Simulation summary

| Compound | Case | Theory | Remark | Unsigned energy difference of the defect between the two domains [eV] |
|---|---|---|---|---|
| La in place of Hf paired with a vacancy of O at the 180° domain wall on (100) in polar orthorhombic (Pca21) HfO2 | with the tetragonal pattern reversed and the polar layers in register, charge +1, defect at (0, 0, 0) and (-0.25, -0.25, -0.25) of the non-polar parent's cell, 3-fold O site, one defect per 51 Å² of wall | r²SCAN+rVV10 | not checked against measurements; the defect changes its form as the wall passes; uncorrected for its images' field, which can attract the wall | 1.634 |
| silicon substituted on the hafnium site at the 180° domain wall on (010) in ferroelectric Pca2_1 Hf0.5Zr0.5O2 | with the tetragonal pattern kept and the polar layers in register, cations ordered in planes that alternate along c, at +1% biaxial strain across the polar axis, charge 0, defect at (0, 0, 0) of the non-polar parent's cell, one defect per 53 Å² of wall | LDA on r²SCAN+rVV10 geometries | not checked against measurements; the defect partly reverses its neighbours | 0.000 |
| O vacancy at the 180° domain wall on (100) in polar orthorhombic (Pca2₁) Hf0.5Zr0.5O2 | tetragonal pattern preserved, polar layers aligned, layered cation ordering along c, charge state +2, defect at (0.25, 0.75, 0.25) in the nonpolar parent cell, 3-fold coordinated O site, one defect per 51 Å² of wall area | r²SCAN+rVV10 | not checked against measurements; the defect changes its form as the wall passes; the periodic cell distorts the wall's potential step; uncorrected for its images' field, which can attract the wall | 0.069 |
| yttrium substituted on the hafnium site at the 180° domain wall on (010) in ferroelectric Pca2_1 Hf0.5Zr0.5O2 | tetragonal pattern preserved, polar layers aligned, layered cation ordering alternating along c, charge state -1, defect at (0, 0, 0) in the nonpolar parent cell, one defect per 53 Å² of wall area | HSE06 on r²SCAN+rVV10 geometries | not checked against measurements; uncorrected for its images' field, which can attract the wall | 0.000 |
| complex of one Hf-site Y dopant and one O vacancy at the (011)-oriented head-to-tail 90° domain wall of polar orthorhombic HfO2 (Pca21) | a twin that exchanges b and c, by the operation (a,c,b), charge +1, defect at (0, 0, 0) and (0.25, -0.25, -0.25) of the non-polar parent's cell, 3-fold O site, one defect per 74 Å² of wall | HSE06 on r²SCAN+rVV10 geometries | not checked against measurements; the periodic cell distorts the wall's potential step; uncorrected for its images' field, which can attract the wall | 0.002 |
| Al in place of Hf paired with a vacancy of O at the 180° domain wall on (100) in polar orthorhombic (Pca21) Hf0.5Zr0.5O2 | with the tetragonal pattern reversed and the polar layers in register, cations ordered in planes that alternate along c, charge +1, defect at (0, 0, 0) and (-0.25, -0.25, 0.25) of the non-polar parent's cell, 3-fold O site, one defect per 51 Å² of wall | r²SCAN+rVV10 | not checked against measurements; uncorrected for its images' field, which can attract the wall | 0.017 |
| lanthanum substituted on the zirconium site at the 180° domain wall on (100) in ferroelectric Pca2_1 ZrO2 | tetragonal mode preserved across the wall, polar layers in registry, charge state -1, defect at (0, 0, 0) in the nonpolar parent cell, one defect per 51 Å² of wall | LDA on r²SCAN+rVV10 geometries | not checked against measurements; uncorrected for its images' field, which can attract the wall | 0.007 |
| O vacancy at the 180° domain wall on (100) in polar orthorhombic (Pca2₁) ZrO2 | tetragonal motif maintained across the boundary, polar layers not offset, defect with charge 0 at (0.25, 0.75, 0.25) in the paraelectric parent cell, O site in 3-fold coordination, 51 Å² of boundary per defect | r²SCAN+rVV10 | not checked against measurements | 0.002 |
| As replacing N at the 180° (10-10) DW in wurtzite-phase AlN | IDB* zigzag inversion boundary, net charge 0 on the defect, defect density on the wall 1 per 185 Å² | HSE06 on r²SCAN+rVV10 geometries | not checked against measurements | 0.000 |
| Y_Zr–V_O pair at the 180° domain wall lying in the (100) plane of the polar o-phase (Pca2₁) of ZrO2 | with the tetragonal pattern reversed and the polar layers in register, charge +1, defect at (0, 0, 0) and (0.25, -0.25, 0.25) of the non-polar parent's cell, 3-fold O site, one defect per 51 Å² of wall | r²SCAN on r²SCAN+rVV10 geometries | not checked against measurements; the defect changes its form as the wall passes; uncorrected for its images' field, which can attract the wall | 0.002 |
| Al_Hf–V_O pair at the 180° domain wall lying in the (100) plane of the polar o-phase (Pca2₁) of HfO2 | with the tetragonal pattern reversed and the polar layers in register, charge +1, defect at (0, 0, 0) and (-0.25, -0.25, 0.25) of the non-polar parent's cell, 3-fold O site, one defect per 51 Å² of wall | HSE06 on r²SCAN+rVV10 geometries | not checked against measurements; uncorrected for its images' field, which can attract the wall | 0.003 |
| O vacancy at the 180° domain wall on (100) in polar orthorhombic (Pca2₁) HfO2 | with the tetragonal pattern reversed and the polar layers in register, charge 0, defect at (0.25, 0.75, 0.25) of the non-polar parent's cell, 3-fold O site, one defect per 51 Å² of wall | LDA on r²SCAN+rVV10 geometries | not checked against measurements | 0.000 |
| Al_Zr–V_O pair at the 180° domain wall lying in the (100) plane of the polar o-phase (Pca2₁) of ZrO2 | with the tetragonal pattern reversed and the polar layers in register, charge +1, defect at (0, 0, 0) and (0.25, -0.25, 0.25) of the non-polar parent's cell, 3-fold O site, one defect per 51 Å² of wall | PBEsol on r²SCAN+rVV10 geometries | not checked against measurements; the defect changes its form as the wall passes; uncorrected for its images' field, which can attract the wall | 0.009 |
| germanium substituted on the zirconium site at the 180° domain wall on (010) in ferroelectric Pca2_1 ZrO2 | tetragonal mode preserved across the wall, polar layers in registry, charge state 0, defect at (0, 0, 0) in the nonpolar parent cell, one defect per 54 Å² of wall | r²SCAN+rVV10 | not checked against measurements | 0.000 |
| gadolinium substituted on the hafnium site at the 180° domain wall on (100) in ferroelectric Pca2_1 Hf0.5Zr0.5O2 | tetragonal pattern preserved, polar layers aligned, layered cation ordering alternating along c, charge state -1, defect at (0, 0, 0) in the nonpolar parent cell, one defect per 51 Å² of wall area | PBEsol on r²SCAN+rVV10 geometries | not checked against measurements; the two domains differ here, though by symmetry they shouldn't; uncorrected for its images' field, which can attract the wall | 0.027 |
| nitrogen substituted on the oxygen site at the 180° domain wall on (100) in ferroelectric Pca2_1 ZrO2 | with the tetragonal pattern reversed and the polar layers in register, charge -1, defect at (0.25, 0.75, 0.25) of the non-polar parent's cell, 3-fold O site, one defect per 51 Å² of wall | r²SCAN+rVV10 | not checked against measurements; uncorrected for its images' field, which can attract the wall | 0.000 |
| substitutional Ce atom occupying the Hf site at the (011) wall between head-to-tail 90° domains in polar orthorhombic HfO2 (Pca21) | one defect of charge 0 per 74 Å² of twin boundary, at (0, 0, 0) in the nonpolar parent cell, b and c swapped across the boundary by (a,c,b) | PBEsol on r²SCAN+rVV10 geometries | not checked against measurements | 0.001 |
| Gd in place of Hf at the head-to-tail 90° domain wall on (011) in polar orthorhombic (Pca21) HfO2 | a twin that exchanges b and c, by the operation (a,c,b), charge -1, defect at (0.5, 0.5, 0) of the non-polar parent's cell, one defect per 74 Å² of wall | r²SCAN on r²SCAN+rVV10 geometries | not checked against measurements; the two domains differ here, though by symmetry they shouldn't; the periodic cell distorts the wall's potential step; uncorrected for its images' field, which can attract the wall | 0.034 |